First-principles data

Si(001)-(2×1) slab with the remaining surface sites passivated by hydrogen, band of the bend of GeH bonded to three Si (2 modes per cell) at the reacting site before the step I* + H* → HI(g) (at facing atoms of two dimer rows (Si-I and Ge-H)), slab model with a cell area of 2.4 nm² / DFT-PBEsol (remark: not checked against measurements; rough, from few k-points) / in-plane IR intensity per cell (x + y) 560 km/mol
OH-terminated amorphous SiO$_{2}$ (4.1 OH nm⁻²), band of the antisymmetric deformation of CH3 bonded to N (4 modes per cell) at the reacting site after the step O-H* + O-Hf(C5H5)(NMe2)2* → (O)2Hf(C5H5)(NMe2)* + HNMe2 (earlier: HfCp(NMe2)3 binds at O-H and loses NMe2 as HNMe2), slab model with a cell area of 1.5 nm² / rev-vdW-DF2 (remark: not checked against measurements; one small patch, and a learned potential made the glass; the product may have lower forms) / integrated IR absorption intensity per cell, polarised along the surface normal 6.5 km/mol